When Ni3AgCu4 (Pmm2) is calculated with DFT (PBEsol), the formation energy per atom is 0.1 eV/atom.